Compound; Case; Functional; Remark; Result
Zn on Hf's site near the interface of amorphous HfO2 on amorphous InGaZnO4; 5.5 Å into the amorphous HfO2 from interface 2, at a site bonded to 7 O; HSE06; "one site in one model; shallow levels aren't counted"; "stable charge state at the VBM of amorphous InGaZnO4 0.00 e; stable defect charge for the Fermi level at the bottom of the conduction band of amorphous InGaZnO4 -2 e"
C substituting for O, with H added, near the a-Al2O3/a-InGaZnO4 interface; 3.5 Å into the a-InGaZnO4 from interface 2; r2SCAN; "one site in one model; shallow levels aren't counted; the passivant doesn't stay bonded at the defect; includes a wider rearrangement of the stack"; "stable charge state at the VBM of amorphous InGaZnO4 7 e; stable defect charge for the Fermi level at the bottom of the conduction band of amorphous InGaZnO4 5 e"
defect complex of an oxygen vacancy and an added sulfur atom near the a-SiO2/a-InGaZnO4 heterointerface (model 2); 0.4 Å into the a-SiO2 from interface 1; TASK; "one site in one model; shallow levels aren't counted; the defect moves or rebonds away from this site; includes a wider rearrangement of the stack"; stable charge state at the VBM of amorphous InGaZnO4 2 e